Calculations on wurtzite AlN with Ca on 4.17% of the cation sites and Sn on 4.17% of the cation sites (stress-free, one quasi-random Al44Ca2Sn2N48 cell, single domain) with r2SCAN meta-GGA (remark: the same calculation in r2SCAN+rVV10 missed its lab check) yield a piezoelectric constant d33 of 5.8 pm/V, a piezoelectric constant d31 of -2.4 pm/V, a piezoelectric constant d15 of -3.0 pm/V and a piezoelectric constant d33,f of a clamped film (along c) of 4.34 pm/V.

With r2SCAN meta-GGA, we obtain for an O atom (bonded to 2 Ga and 1 Zn at 1.82 to 2.01 Å) in low-density amorphous InGaZnO4 (5.24 g/cm³) (pristine structure from quench run 6) (remark: such values missed their lab check; a learned potential made the glass) a quadrupole coupling C_Q of ¹⁷O of 4.25 MHz and a field-gradient asymmetry η of 0.42.

Calculations on Mn incorporated on the Al sublattice (MnAl) in cubic Al3Sc (Pm-3m) with RPBE + defect scattering theory (remark: not checked against measurements; the functionals differ widely) yield a residual resistivity in the dilute limit of 15.1 μΩ cm per at.%.

Calculations on an In atom (bonded to 5 O; 2.87 Å from the defect) at an O vacancy (charge +2; the missing O was bonded to 3 In and 1 Zn; nearest metals Zn at 2.1 Å, In at 2.5 Å, In at 2.8 Å, In at 2.9 Å and Zn at 3.2 Å) in amorphous InGaZnO_x (In/Ga/Zn molar ratio 5/1/3) with r2SCAN meta-GGA (remark: such values missed their lab check, which had only other elements; a learned potential made the glass; includes a lasting rearrangement of the glass) yield a quadrupole coupling C_Q of ¹¹⁵In of -113 MHz and a field-gradient asymmetry η of 0.42.

With r²SCAN + T-matrix and Boltzmann transport, we obtain for the O vacancy in monoclinic HfO2 (P21/c) (orientation-averaged, tetracoordinated oxygen site, charge-neutral, 1×10²⁶ defects/m³) (remark: this method missed its lab check; the host's anharmonic force constants fit less well than usual; a lower structure may have been missed; this charge state may not be the stable one) a lattice thermal conductivity at 300 K (free paths limited by boundaries to 20 nm) of 5.18 W/(m K), a lattice thermal conductivity at 300 K (free paths limited by boundaries to 100 nm) of 7.99 W/(m K) and a lattice thermal conductivity at 300 K (free paths limited by boundaries to 1000 nm) of 11.0 W/(m K).

With r²SCAN+rVV10, we obtain for Pca2₁ HfO2 with 3.12% Sr on cation sites, compensated by vacancies on 1.56% of O sites (Hf31SrO63 SQS (one configuration), (001) film strained biaxially by +3%, collective polarization reversal with role reversal of polar and spacer layers) (remark: not checked against measurements; the path passes a structure below both polar states) a switching barrier of 9.8 meV per formula unit.

Calculations on oxygen vacancy near the a-HfO2/a-InGaZnO4 interface (0.5 Å into the amorphous InGaZnO4 from interface 2, total charge +2, reaction: H in the O vacancy + H on a nearby anion → the vacancy + H2) with r2SCAN meta-GGA (remark: one path at one site in one model; not checked against measurements) yield a reverse barrier of 0.24 eV.

With ωB97M-V/C-PCM//B3LYP-D4, we obtain for the aqueous cleavage of the Sc-O bond of ScF2(H2O)-OSc(OH)2(H2O) (a cluster model of Sc2O3) by OH⁻ (3 further explicit waters, etchant at 1 mol/L, hydrolysis) (remark: this method missed its lab check; the change with temperature is unreliable; the metal has fewer neighbors than in many solids, so may react far more easily than its film; the metal may hold too few waters; ωB97M-V's barriers on metals are below measured ones; forms with a further bridge, which can be much lower, were left out) a log10 of the Eyring rate per bond in s⁻¹ (80 °C, 1 mol/L of etchant) of 3.5.

With PBE0-D3(BJ)//ωB97X-D3(BJ), we obtain for the loss of NSi2H6 from TaCl4(NSi2H6) to give TaCl4 in the gas phase (remark: not checked against measurements) a bond dissociation energy at 0 K of 3.84 eV.

With rev-vdW-DF2, we obtain for atomic C adsorbed on Al/Ni-terminated NiAl(110) precovered with 10.7 O per nm² (0.94 nm² cell) (remark: the surface itself rearranges) a net Bader charge on the adsorbate of -1.95 e, a work function change on adsorption of -0.24 eV and a highest harmonic wavenumber of the adsorbate of 778 cm-1.

With r2SCAN meta-GGA, we obtain for an O atom (bonded to 1 In and 3 Zn; 3.06 Å from the defect) at an O vacancy holding one H (charge -1; as H on metal; the missing O was bonded to 1 In and 3 Zn; nearest metals In at 1.4 Å, Zn at 1.8 Å, Zn at 2.1 Å, Zn at 2.7 Å and Zn at 3.3 Å) in amorphous In-Zn oxide (In:Zn = 1:3) (remark: such values missed their lab check; a learned potential made the glass; it may ionize in a larger cell; metals trap two of the electrons, and in HSE06 such forms are almost never as stable as charge +1) a quadrupole coupling C_Q of ¹⁷O of -1.41 MHz and a field-gradient asymmetry η of 0.47.

Calculations on the gas-phase dissociative ionization e⁻ + MoCp(allyl)(CO) → MoCp(CO)⁺ + allyl + 2 e⁻ with ωB97M-V//ωB97X-D3(BJ) (remark: not checked against measurements; a ground state's spin is unsure) yield a thermochemical threshold energy at 0 K of 9.77 eV.

Calculations on the reaction B-O + NH3 → B-NH2 + H-O of one molecule with one B-O bond in borosilicate glass with four B to 15 Si (modelled as Si30B8O72) (at one 1.37 Å bond picked for a low transition state, with the attacked B bonded to 3 O, and the leaving O to 1 B and 1 Si at an angle of 124° to the bond) with r²SCAN on r²SCAN+rVV10 geometries (remark: not checked against measurements; the glass is a bond-switching model) yield an energy of the molecule beside the bond before it reacts (relative to the free gas and the empty glass) of -0.83 eV.

With HSE06 hybrid DFT, we obtain for a Ta interstitial defect (Ta_i) in zinc-blende CdS (F-43m) (remark: a lower state may be missing; a further charge may be stable; this method missed its lab check) a highest stable charge of 5 e and a lowest stable charge of 0.00 e.

Calculations on Pb incorporated on the La sublattice (PbLa) in hexagonal La2O3 (chemical potentials referenced to the elemental phases) with r²SCAN with HSE06 band edges (remark: not checked against measurements) yield a formation energy with Fermi level in mid gap of 6.11 eV and a most stable charge with Fermi level in mid gap of -1 e.

Calculations on a neutral C atom on N's site in clean (11-20)-oriented AlN surface (calculated in a cell of 1.07 square nanometers) with HSE06-D3(BJ)//r²SCAN+rVV10 (remark: r2SCAN+rVV10 missed its lab check) yield a segregation energy from the fifth atomic layer to the top atomic layer (negative if favourable) of -1.13 eV, a segregation energy from the fifth atomic layer to the second atomic layer (negative if favourable) of -0.22 eV, a segregation energy from the fifth atomic layer to the third atomic layer (negative if favourable) of -0.22 eV and a segregation energy from the fifth atomic layer to the fourth atomic layer (negative if favourable) of -0.01 eV.

Calculations on Pb incorporated on the Zr sublattice (PbZr) in monoclinic ZrO2 (P21/c) (ground-state configuration in each charge state) with HSE06 hybrid DFT (remark: not checked against measurements) yield a transition level above valence band (+1/0) of 0.32 eV, a pressure coefficient of the transition level's height above the valence band (+1/0) of -7 meV/GPa and a pressure coefficient of the transition level's depth below the conduction band (+1/0) of 3 meV/GPa.

Calculations on a top Al atom (originally bonded to 3 O) carrying 2 hfac (the surface has 2 H on its O atoms) on clean (0001)-oriented α-Al2O3 slab (simulation cell with a 1.37 nm² cross-section parallel to the surface) with r²SCAN+rVV10 (remark: crowded by its periodic images) yield a Bader charge of the Al atom of 2.60 e, a total Bader charge of the ligands of -1.90 e, an outward displacement of the Al atom of 0.62 Å, a length of the Al atom's shortest bond to the surface of 1.72 Å and a number of the Al atom's remaining bonds to the surface of 3.

With r²SCAN on r²SCAN+rVV10 geometries, we obtain for 2H-phase WS2 (P63/mmc) with 1% As-for-S substitution (dopant concentration 3.7×10²⁰ cm⁻³) (layered bulk crystal, periodic neutral dopants, pristine r2SCAN+rVV10 cell, no SOC) (remark: the same calculation in HSE06 missed its lab check) an optical effective mass (undoped host with as many holes in rigid bands) of 0.712 m_e and a unscreened plasma energy (undoped host with as many holes in rigid bands) of 0.844 eV.

Calculations on wurtzite GaN with Zn on 16.7% of the cation sites and Ti on 16.7% of the cation sites (stress-free, one quasi-random Ga32Zn8Ti8N48 cell) with r²SCAN+rVV10 yield a mean Bader charge of Ga of 1.66 e, a mean Bader charge of Zn of 1.12 e, a mean Bader charge of Ti of 2.04 e and a mean Bader charge of N of -1.64 e.

With optB88-vdW//rev-vdW-DF2, we obtain for the reaction Ru(acac)* → Ru* + acac* on Al-terminated RuAl(100) (acac: acetylacetonate) (remark: this method puts whole depositions too far uphill) a reaction energy (each species adsorbed separately) of 0.27 eV.

Calculations on a single gas-phase pair of neutral Cd atoms (lowest-energy state found, classical scattering from the repulsive branch, as a function of c.m. collision energy) with scalar-relativistic ωB97M-V (remark: not checked against measurements) yield a momentum-transfer cross section (at 100 eV) of 5.47 Å², a momentum-transfer cross section (at 300 eV) of 3.51 Å², a momentum-transfer cross section (at 1000 eV) of 1.95 Å² and a momentum-transfer cross section (at 3000 eV) of 1.07 Å².

Calculations on a random distribution of Ti on the Si sublattice of orthorhombic TiSi (Pnma) (3.1 defects per 100 lattice sites, i.e. 6% of the Si sublattice) with r²SCAN on PBEsol geometries (remark: run without spin, though such a defect may be magnetic) yield a rough share of the projected density of states at the Fermi level (on Ti) of 96 % and a rough share of the projected density of states at the Fermi level (on Si) of 4 %.

With transition-state theory on optB88-vdW//r²SCAN+rVV10, we obtain for the reaction MoOF4 → MoF4* + O* at a full inhibitor layer of aniline (bound by aniline → C6H6N* + ½ H2; 2.0 per nm²), less one molecule per cell, on clean (110) surface of tungsten (1.48 nm² supercell, gas pressure 10 Pa) (remark: not checked against measurements; with estimated vibrations) a log10 of the net rate per site in s⁻¹, ignoring competing reactions (250 °C) of 4.2, a log10 of the net rate per site in s⁻¹, ignoring competing reactions (400 °C) of 4.1 and a log10 of the net rate per site in s⁻¹, ignoring competing reactions (550 °C) of 3.9.

Calculations on an O atom (bonded to 2 In and 1 Ga at 1.84 to 2.36 Å) in amorphous InGaZnO_x (In/Ga/Zn molar ratio 5/1/6) (pristine structure from quench run 3) with r²SCAN with semicore states (remark: such values missed their lab check; a learned potential made the glass) yield a quadrupole coupling C_Q of ¹⁷O of 4.73 MHz.

With harmonic transition-state theory on r²SCAN+rVV10//rev-vdW-DF2, we obtain for the reaction CH* → C* + H* on Al/Ir-terminated IrAl(110) (remark: the same calculation in rev-vdW-DF2 missed its lab check on barriers; the surface itself rearranges) a log10 of the forward rate constant in s⁻¹ (200 °C) of -1.9, a log10 of the forward rate constant in s⁻¹ (300 °C) of 0.6, a log10 of the forward rate constant in s⁻¹ (400 °C) of 2.5 and a log10 of the backward rate constant in s⁻¹ (300 °C, per site at unit coverages) of 2.5.

Calculations on tetragonal (P42/nmc) ZrO2 doped with 6.25 at.% Si (cation basis) (ε_xx = ε_yy = +2% referred to the polar phase's (001) plane, this phase's own lowest-energy orientation, one SQS realization, Zr30Si2O64) with r²SCAN+rVV10 (remark: not checked against measurements; the tetragonal cell is distorted, and is tetragonal only on average) yield a shortest edge of the pseudocubic cell of 5.009 Å, a middle edge of the pseudocubic cell of 5.150 Å and a longest edge of the pseudocubic cell of 5.412 Å.

With ωB97M-V/SMD//B3LYP-D4 with no outer waters, we obtain for the monocation [Ni(C6H4N3)(H2O)5]⁺ in water solution (octahedral, triplet, ligand bound by 1 ring N; ligand, in any protonation state: benzotriazole) a Wiberg bond order from Ni to the ligand's ring N of 0.25, a lowest Wiberg bond order from Ni to water of 0.15 and a highest Wiberg bond order from Ni to water of 0.16.

With r2SCAN meta-GGA, we obtain for the complex formed by two interstitial oxygen atoms in cubic Al (Fm-3m) (supercell: 108 sites, separation: 2.34 Å, shared host neighbors: 2, Al neighbors of each O: 4) a change in the relaxation volume on pairing of 0.8 Å³, a largest displacement of a host atom of 0.19 Å, a Bader charge of O of -1.83 e and a shortest O-Al distance of 1.83 Å.

With ωB97X-D3(BJ), we obtain for gaseous THF⁺ (doublet, cation of: tetrahydrofuran) a least positive Hirshfeld charge on one CH2 group of 0.12 e, a most positive Hirshfeld charge on one CH2 group of 0.32 e, a Hirshfeld charge on the O atom of 0.12 e, a lowest Hirshfeld spin population on one CH2 group of 0.01, a highest Hirshfeld spin population on one CH2 group of 0.17 and a Hirshfeld spin population on the O atom of 0.63.

Calculations on polar orthorhombic Hf0.5Zr0.5O2 (space group 29) with a cation-site Ti fraction of 6.25% ((111) thin film under -2% biaxial strain, one quasirandom Hf15Zr15Ti2O64 supercell) with DFT (PBEsol) (remark: not checked against measurements) yield a mean static permittivity (at fixed strain) of 24.5, a static permittivity normal to the film (at fixed strain) of 26.3, a mean optical permittivity of 5.49, a static permittivity along the long axis a (at fixed strain) of 21.7, a static permittivity along b (at fixed strain) of 26.8 and a static permittivity along the polar axis c (at fixed strain) of 25.2.

Calculations on the aqueous cleavage of the Si-N bond of Si(OH)3-N(CH3)2 (a cluster model of SiCN) by water (helped by H3PO4) (3 further explicit waters, etchant at 1 mol/L, associative path) with ωB97M-V/SMD//B3LYP-D4 (remark: this method missed its lab check; in ωB97M-V/SMD it lies below a neighboring minimum, so is no barrier from that side) yield a Gibbs energy of the second transition state relative to the separated reactants (H transfer, 25 °C) of -15.9 kJ/mol.